At the DFT (PBEsol) level, Ge9C (space group Cm) shows a heat of formation of 0.2 eV atom⁻¹.
According to TPSS, BaLa2Zr (space group P-6m2) (remark: doubtful: it includes the strain energy of another functional's geometry) has a heat of formation of 0.3 eV atom⁻¹.
According to DFT (PBE), CuSnCd2O4 (space group P4mm) has a heat of formation of -0.8 eV atom⁻¹.
At the DFT (PBEsol) level, B1 YTe shows a heat of formation of -1.4 eV atom⁻¹.
At the DFT (PBE) level, Ga2CaSe4 (space group I-4) shows a heat of formation of -1.0 eV atom⁻¹.
According to DFT (PBEsol), Zr3Si3N8 (space group R-3m) (remark: doubtful: it includes the strain energy of another functional's geometry) has a heat of formation of -1.1 eV atom⁻¹.
According to DFT (r2SCAN), LaBiFe2O6 (space group P4/mmm) (remark: doubtful: it includes the strain energy of another functional's geometry) has a heat of formation of -2.0 eV atom⁻¹.
According to DFT (PBEsol), NiIr2PtSi4 (space group Pm) has a heat of formation of -0.7 eV atom⁻¹.